Calculated properties

vdW-DF predicts that CaTiB4C4 (P4/m) (remark: doubtful: it includes the strain energy of another functional's geometry) has a formation energy of -0.31 eV/atom.
PBEsol+D3(BJ) predicts that HgZn<sub>2</sub>SeTe<sub>2</sub> (I-4m2) has a formation energy of -0.18 eV/atom.
PET-MAD-S 1.6 (machine-learned potential) predicts that Hg<sub>2</sub>AsI (P3m1) has a formation energy of -0.16 eV/atom.
revTPSS gives InGa<sub>3</sub>Se<sub>4</sub> (P3m1) (remark: doubtful: it includes the strain energy of another functional's geometry) a formation energy of -0.53 eV/atom.
DFT (PBEsol) gives Ta<sub>4</sub>WHfC<sub>6</sub> (P3m1) (remark: doubtful: it includes the strain energy of another functional's geometry) a formation energy of -0.59 eV/atom.
DFT (r2SCAN) gives Zr4RuPt3Si4 (Pm) (remark: doubtful: it includes the strain energy of another functional's geometry) a formation energy of -1.18 eV/atom.
LAK predicts that Ir<sub>15</sub>Al<sub>4</sub> (P4/mmm) (remark: doubtful: it includes the strain energy of another functional's geometry) has a formation energy of -0.21 eV/atom.
WC gives Al<sub>5</sub>As<sub>2</sub>Sb<sub>3</sub> (I-4m2) (remark: doubtful: it includes the strain energy of another functional's geometry) a formation energy of -0.24 eV/atom.
DFT (PBE) predicts that PdNi<sub>3</sub>Si<sub>4</sub> (Amm2) (remark: doubtful: it includes the strain energy of another functional's geometry) has a formation energy of -0.43 eV/atom.
rVV10 predicts that Hf<sub>3</sub>Ta<sub>5</sub>Si<sub>8</sub> (Pm) (remark: doubtful: it includes the strain energy of another functional's geometry) has a formation energy of -0.43 eV/atom.
PBE+U gives FeZn<sub>3</sub>Ge<sub>2</sub>O<sub>8</sub> (P2<sub>1</sub>/c) a formation energy of -1.87 eV/atom.
r2SCAN+rVV10 gives HfPtSe4 (P2/m) (remark: doubtful: it includes the strain energy of another functional's geometry) a formation energy of -0.92 eV/atom.
DFT-LDA gives Sc2InBiO6 (Cm) a formation energy of -2.81 eV/atom.
PET-MAD-S 1.6 (machine-learned potential) gives ZnSiN<sub>2</sub> (R3m) a formation energy of -0.69 eV/atom.
DFT (PBEsol) gives Cs<sub>2</sub>HgGeBr<sub>6</sub> (P4/mmm) a formation energy of -1.23 eV/atom.
DFT (r2SCAN) gives WS2 (P42/mnm) a formation energy of -0.47 eV/atom. When WS2 (P63/mmc) is measured, the formation enthalpy is -259.41 kJ/mol (298 K).
DFT (PBE) gives LuFe<sub>10</sub>Si<sub>2</sub> (Immm) a formation energy of -0.26 eV/atom.
DFT (r2SCAN) gives ZrVS4 (P-3m1) (remark: doubtful: it includes the strain energy of another functional's geometry) a formation energy of -1.34 eV/atom.
DFT (r2SCAN) predicts that Mg<sub>5</sub>Zn<sub>2</sub>O<sub>7</sub> (C2/m) has a formation energy of -2.56 eV/atom.
DFT (PBEsol) predicts that Cs2Pb2H3Br3 (Pmm2) has a formation energy of -0.65 eV/atom.
DFT (r2SCAN) gives TaNb<sub>4</sub>P<sub>5</sub> (C2/m) a formation energy of -0.67 eV/atom.
r2SCAN+SOC gives Si<sub>2</sub>GeC (P3m1) a formation energy of 0.35 eV/atom.
PET-OMAD-S (machine-learned potential) gives an atomically thin sheet of Bi<sub>2</sub>Sb<sub>2</sub>SeTe<sub>5</sub> a formation energy of -0.17 eV/atom.
DFT (r2SCAN) gives ScInGaN<sub>3</sub> (Cm) (remark: doubtful: it includes the strain energy of another functional's geometry) a formation energy of -0.85 eV/atom.